Sr3Lu4O9 (space group No. 155) / r2SCAN meta-GGA / bulk modulus 126 GPa
film of Hf3Al3C5 (0001) on Nb6C5 (021) / r2SCAN+rVV10 / separation work 3.08 J/m² / shortest interatomic distance across the interface 1.99 Å / ΔΦ (film relative to the substrate) 0.622 eV
P63mc GaN(11-20) on R-3 ZnSnF6(01-12) / r2SCAN+rVV10 with HSE06 band edges / ΔEv (film relative to the substrate) 2.53 eV / ΔEc (film relative to the substrate) -0.594 eV
Fd-3m YNi2(110) on Pnma ScAlO3(100) / r2SCAN+rVV10 (remark: this method failed a lab check: work of separation) / separation work 2.29 J/m²
Hf2GaC (space group No. 194) / r2SCAN meta-GGA / formation energy -0.85 eV/atom
β-Ga2O3/β-In0.5Ga1.5O3 on β-AlIn0.5Ga0.5O3(010) / a dielectric-dependent hybrid with spin–orbit coupling (remark: this method failed a lab check: barrier for holes) / ΔEv (first layer relative to the second layer) -0.0432 eV
Y3Ge5 (001) on InGaAs2 (112) [zincblende (110)] / r2SCAN+rVV10 with HSE06 band edges (remark: this method failed a lab check: a barrier's change between two metals on one substrate) / n-SBH 0.0995 eV / p-SBH 0.460 eV
film of TmAu (110) on As2Se3 (010), lattice match 2 / r2SCAN+rVV10 / shortest interatomic distance across the interface 2.52 Å / dipole-induced potential shift at the interface -1.13 eV
film of Na (110) on TiSi2 (010) [Fddd], lattice match 2 / r2SCAN+rVV10 / separation work 1.18 J/m² / shortest interatomic distance across the interface 2.92 Å / ΔΦ (film relative to the substrate) -1.47 eV
P4/mbm YB4(100) on I41/a SrZnF4(112) / r2SCAN+rVV10 (remark: this method failed a lab check: work of separation) / separation work 1.58 J/m²
film of Nb4N5 (001) on cubic TaN (100) / r2SCAN+rVV10 / separation work 3.54 J/m² / shortest interatomic distance across the interface 2.15 Å / ΔΦ (film relative to the substrate) -0.0407 eV
TaNiTe5 homobilayer / r2SCAN+rVV10 / layer-breathing force constant per unit area (Kz) 58.1 GPa/nm / interfacial shear stiffness 11.7 GPa/nm / gap between the layers' outermost nuclei 2.26 Å
I4/mmm In(101) on P6/mmm ThIr5(0001) / r2SCAN+rVV10 / separation work 3.68 J/m² / shortest interatomic distance across the interface 2.70 Å / ΔΦ (film relative to the substrate) -1.49 eV
C2/m NbSb2(001) on F-43m YNiBi(110) / r2SCAN+rVV10 / shortest interatomic distance across the interface 2.46 Å / dipole-induced potential shift at the interface 0.0507 eV
P-3m1 SiTe2(0001) on Fm-3m PbSe(111) / r2SCAN+rVV10 (remark: this method failed a lab check: work of separation) / separation work 0.264 J/m²
film of KLaTe2 (0001) on hexagonal MoTe2 (0001) / r2SCAN+rVV10 / separation work 0.221 J/m² / shortest interatomic distance across the interface 3.45 Å / dipole-induced potential shift at the interface -1.44 eV
P63/mmc InSe(0001) on P-3m1 Ge2As2Te5(0001) / r2SCAN+rVV10 / separation work 0.290 J/m² / shortest interatomic distance across the interface 3.90 Å / dipole-induced potential shift at the interface 0.145 eV
I-42m Ag2ZnSnS4(001) on Pnma Sb2S3(100) / r2SCAN+rVV10 / separation work 0.369 J/m² / shortest interatomic distance across the interface 2.54 Å / dipole-induced potential shift at the interface 0.512 eV
film of Tc (0001) on In (101), lattice match 4 / r2SCAN+rVV10 / separation work 2.80 J/m² / shortest interatomic distance across the interface 2.72 Å / ΔΦ (film relative to the substrate) 0.751 eV
interface of GaAs with InGaP (In content 18.75%) grown on GaAs(001) / HSE06 with spin–orbit coupling / ΔEc (second layer relative to the first layer) 0.190 eV / ΔEv (first layer relative to the second layer) 0.354 eV / computed Eg(first layer) 1.30 eV / computed Eg(second layer) 1.85 eV
film of NbIr (110) on Cu3VSe4 (100) / r2SCAN+rVV10 (remark: this method failed a lab check: work of separation) / separation work 2.02 J/m²
SrS3 (strontium trisulfide) (space group No. 113) / HSE06 hybrid DFT / computed lowest direct bandgap 2.58 eV / computed band gap with SOC 2.58 eV
PtS2 (0001)/RbErO2 (0001) junction / r2SCAN+rVV10 with HSE06 band edges (remark: 4f levels left out) / ΔEv (film relative to the substrate) -0.175 eV / ΔEc (film relative to the substrate) -4.07 eV
TaN (10-10) [P-62m] on Ga2Te5 (100) / r2SCAN+rVV10 with HSE06 band edges (remark: this method failed a lab check: a barrier's change between two metals on one substrate) / n-SBH 0.773 eV
CuAlS2 (110)/As2Te3 (201) junction / r2SCAN+rVV10 with HSE06 band edges / ΔEv (film relative to the substrate) -0.389 eV / ΔEc (film relative to the substrate) 2.08 eV
interface of AlGaAs (Al content 81.25%) with AlAsP (P content 81.25%) grown on GaAs(001) / HSE06 with spin–orbit coupling / ΔEc (second layer relative to the first layer) -0.489 eV / ΔEv (first layer relative to the second layer) 0.376 eV / computed Eg(first layer) 1.97 eV / computed Eg(second layer) 1.85 eV
hR6-calcium disilicide / r2SCAN meta-GGA / density ρ 2.44 g cm⁻³ / decomposition energy (negative if stable) -16 meV per atom / cohesive energy 4.24 eV/atom / DOS(EF) 0.15 per eV per atom [measured: density = 2.5 g/cm³ (298 K)]
Fe13Ge3 (space group No. 221), (211) face / r2SCAN meta-GGA / surface energy per unit area 2.08 J/m²
TaN (10-10) [P-6m2] on SrTe (100) / r2SCAN+rVV10 with HSE06 band edges (remark: this method failed a lab check: a barrier's change between two metals on one substrate) / n-SBH 1.97 eV / p-SBH 0.230 eV
AlInP2 (100) [zincblende (110)]/rhombohedral BaTiO3 (11-20) junction / r2SCAN+rVV10 with HSE06 band edges / ΔEv (film relative to the substrate) 3.44 eV / ΔEc (film relative to the substrate) 1.96 eV
film of hexagonal Co (0001) on ScAl3 (111), lattice match 3 / r2SCAN+rVV10 / separation work 3.54 J/m² / shortest interatomic distance across the interface 2.35 Å / ΔΦ (film relative to the substrate) 0.628 eV
CoSi/GaSb (001) / r2SCAN with HSE06 band edges (remark: this method failed a lab check: a barrier's change between two contacts on one III–V crystal; this method failed a lab check: a barrier's change between two nitrides or other such compounds on Si or Ge) / n-SBH 0.317 eV / p-SBH 0.220 eV